Computed values

compound & symmetry & functional & result \\
\hline
thiospinel Ni$_2$CoS$_4$ & Fd$\bar{3}$m & r2SCAN & electrons per atom (filled shells, Ni 3d) 8.5; band centre from the Fermi level (filled shells, Ni 3d) -2.74 eV; electrons per atom (filled shells, Co 3d) 7.6; band centre from the Fermi level (filled shells, Co 3d) -2.56 eV; electrons per atom (filled shells, S 3p) 4.6; band centre from the Fermi level (filled shells, S 3p) -4.07 eV \\
BaGa$_2$Ge$_2$O$_8$ & P2$_1$/c & r2SCAN & electrons per atom (filled shells, Ba 5p) 5.9; band centre from the valence band top (filled shells, Ba 5p) -9.77 eV; electrons per atom (filled shells, Ga 4s) 0.5; band centre from the valence band top (filled shells, Ga 4s) -5.37 eV; electrons per atom (filled shells, Ga 4p) 0.8; band centre from the valence band top (filled shells, Ga 4p) -2.90 eV \\
ZrCuRbTe2S & #63 & r2SCAN+rVV10 & electrons per atom (filled shells, Te 5s) 1.8; band centre from the Fermi level (filled shells, Te 5s) -11.32 eV; electrons per atom (filled shells, Te 5p) 4.7; band centre from the Fermi level (filled shells, Te 5p) -2.81 eV; electrons per atom (filled shells, S 3p) 4.9; band centre from the Fermi level (filled shells, S 3p) -3.95 eV \\
MnTi(PO$_4$)$_2$ & R3 & r2SCAN+U & electrons per atom (filled shells, Mn 3d) 5.1; band centre from the valence band top (filled shells, Mn 3d) -2.89 eV; electrons per atom (filled shells, Ti 3d) 1.9; band centre from the valence band top (filled shells, Ti 3d) -5.84 eV; electrons per atom (filled shells, P 3p) 1.0; band centre from the valence band top (filled shells, P 3p) -6.99 eV \\
Ca$_2$Rh$_3$PdAs$_4$ & P$\bar{4}$m2 & r2SCAN & electrons per atom (filled shells, Rh 4d) 8.4; band centre from the Fermi level (filled shells, Rh 4d) -2.89 eV; electrons per atom (filled shells, Pd 4d) 9.3; band centre from the Fermi level (filled shells, Pd 4d) -3.58 eV; electrons per atom (filled shells, As 4s) 1.6; band centre from the Fermi level (filled shells, As 4s) -11.89 eV \\
tetragonal Mn2Sb & P4/nmm & r2SCAN & electrons per atom (filled shells, Mn 3d) 5.6; band centre from the Fermi level (filled shells, Mn 3d) -3.47 eV; electrons per atom (filled shells, Sb 5s) 1.7; band centre from the Fermi level (filled shells, Sb 5s) -10.29 eV; electrons per atom (filled shells, Sb 5p) 4.2; band centre from the Fermi level (filled shells, Sb 5p) -3.76 eV \\
MgHfIrGa & F$\bar{4}$3m & r2SCAN & electrons per atom (filled shells, Hf 5d) 3.4; band centre from the Fermi level (filled shells, Hf 5d) -2.70 eV; electrons per atom (filled shells, Ir 5d) 8.1; band centre from the Fermi level (filled shells, Ir 5d) -2.88 eV; electrons per atom (filled shells, Ga 4s) 1.3; band centre from the Fermi level (filled shells, Ga 4s) -7.16 eV \\
MnSn$_3$ & Cmce & r2SCAN & electrons per atom (filled shells, Mn 3d) 5.7; band centre from the Fermi level (filled shells, Mn 3d) -2.86 eV; electrons per atom (filled shells, Sn 5s) 1.5; band centre from the Fermi level (filled shells, Sn 5s) -7.19 eV; electrons per atom (filled shells, Sn 5p) 2.6; band centre from the Fermi level (filled shells, Sn 5p) -3.12 eV \\
artroeite (PbAl(OH)$_2$F$_3$) & - & r2SCAN+rVV10 & electrons per atom (filled shells, O 2p) 5.1; band centre from the valence band top (filled shells, O 2p) -3.12 eV; electrons per atom (filled shells, H 1s) 0.3; band centre from the valence band top (filled shells, H 1s) -6.16 eV; electrons per atom (filled shells, F 2p) 5.7; band centre from the valence band top (filled shells, F 2p) -3.28 eV \\
GdSbI$_6$ & C2 & r2SCAN+rVV10 & electrons per atom (filled shells, I 5p) 5.2; band centre from the valence band top (filled shells, I 5p) -1.64 eV \\
TlBa2AcO5 & Cmc21 & r2SCAN & electrons per atom (filled shells, Ac 6d) 1.2; band centre from the valence band top (filled shells, Ac 6d) -1.78 eV; electrons per atom (filled shells, Ac 5f) 0.5; band centre from the valence band top (filled shells, Ac 5f) -1.36 eV; electrons per atom (filled shells, O 2p) 5.0; band centre from the valence band top (filled shells, O 2p) -1.40 eV \\
Nb4AuSiC2 & P-6m2 & r2SCAN & electrons per atom (filled shells, Nb 4d) 4.1; band centre from the Fermi level (filled shells, Nb 4d) -3.33 eV; electrons per atom (filled shells, Au 5d) 9.5; band centre from the Fermi level (filled shells, Au 5d) -4.78 eV; electrons per atom (filled shells, Si 3p) 2.7; band centre from the Fermi level (filled shells, Si 3p) -3.22 eV \\
MnFePt$_{14}$ & Amm2 & r2SCAN & electrons per atom (filled shells, Mn 3d) 5.5; band centre from the Fermi level (filled shells, Mn 3d) -3.05 eV; electrons per atom (filled shells, Fe 3d) 6.4; band centre from the Fermi level (filled shells, Fe 3d) -4.12 eV; electrons per atom (filled shells, Pt 5d) 9.0; band centre from the Fermi level (filled shells, Pt 5d) -3.43 eV \\
Ba$_6$Pd$_3$Ag & P2$_1$/m & r2SCAN & electrons per atom (filled shells, Ba 5p) 6.0; band centre from the Fermi level (filled shells, Ba 5p) -14.29 eV; electrons per atom (filled shells, Pd 4d) 9.7; band centre from the Fermi level (filled shells, Pd 4d) -2.87 eV; electrons per atom (filled shells, Ag 4d) 9.9; band centre from the Fermi level (filled shells, Ag 4d) -4.86 eV \\
Zr$_2$AgGe$_2$ & P4/mbm & r2SCAN & electrons per atom (filled shells, Ge 4p) 3.0; band centre from the Fermi level (filled shells, Ge 4p) -3.76 eV \\
Hf$_3$Cu$_2$ & I4/mmm & r2SCAN & electrons per atom (filled shells, Hf 5d) 3.1; band centre from the Fermi level (filled shells, Hf 5d) -1.79 eV; electrons per atom (filled shells, Cu 3d) 9.7; band centre from the Fermi level (filled shells, Cu 3d) -3.55 eV \\
Y$_6$Sc$_2$Al & P4$_2$/mnm & r2SCAN & electrons per atom (filled shells, Y 4d) 2.1; band centre from the Fermi level (filled shells, Y 4d) -1.02 eV; electrons per atom (filled shells, Sc 3d) 1.7; band centre from the Fermi level (filled shells, Sc 3d) -0.81 eV; electrons per atom (filled shells, Al 3p) 2.5; band centre from the Fermi level (filled shells, Al 3p) -1.74 eV \\
CeCr$_2$B$_6$ & Immm & r2SCAN & electrons per atom (filled shells, B 2p) 2.4; band centre from the Fermi level (filled shells, B 2p) -4.92 eV \\
CaLa$_2$SbN & P4/mmm & r2SCAN+rVV10 & electrons per atom (filled shells, La 5d) 2.1; band centre from the Fermi level (filled shells, La 5d) -2.50 eV; electrons per atom (filled shells, La 4f) 0.2; band centre from the Fermi level (filled shells, La 4f) -2.31 eV; electrons per atom (filled shells, Sb 5s) 1.5; band centre from the Fermi level (filled shells, Sb 5s) -9.88 eV \\
Ca$_2$YBiO$_6$ & R$\bar{3}$ & r2SCAN & electrons per atom (filled shells, O 2p) 5.1; band centre from the valence band top (filled shells, O 2p) -1.27 eV \\
C$_{12}$H$_{10}$N$_2$O$_4$S & P$\bar{1}$ & r2SCAN+rVV10 & electrons per atom (filled shells, N 2p) 2.9; band centre from the valence band top (filled shells, N 2p) -6.50 eV; electrons per atom (filled shells, S 3p) 1.6; band centre from the valence band top (filled shells, S 3p) -7.65 eV \\
LaFe5Al7 & Imm2 & r2SCAN & electrons per atom (filled shells, Al 3p) 2.3; band centre from the Fermi level (filled shells, Al 3p) -3.60 eV \\
NaIn(SeO$_3$)$_2$ & Pnma & r2SCAN & electrons per atom (filled shells, O 2p) 4.9; band centre from the valence band top (filled shells, O 2p) -2.46 eV \\
Co$_2$NiCu & R$\bar{3}$m & r2SCAN & electrons per atom (filled shells, Co 3d) 7.8; band centre from the Fermi level (filled shells, Co 3d) -2.83 eV; electrons per atom (filled shells, Ni 3d) 8.8; band centre from the Fermi level (filled shells, Ni 3d) -2.36 eV; electrons per atom (filled shells, Cu 3d) 9.8; band centre from the Fermi level (filled shells, Cu 3d) -3.17 eV \\